DFT results

Formula	Space group	Case	Method	Remark	Result
PuNa5O6	C2/m	neutral point defect v_O (site 1 of 2), 36-atom cell	DFT (PBEsol)	-	total magnetization of the cell 5 μ_B
Zn3Mg2S3Te2	R3m	(11-20) slab, 4.1 Å film	hybrid DFT (HSE06)	-	electron affinity 2.7 eV
ThSrCl6	R-3	(10-10) slab, 9.8 Å film	hybrid DFT (HSE06)	-	ionisation energy 7.6 eV
Ni3Pt	C2/m	(010) slab, 7.8 Å film	mBEEF	doubtful: it includes the strain energy of another functional's geometry	γ_surf 2.2 J/m2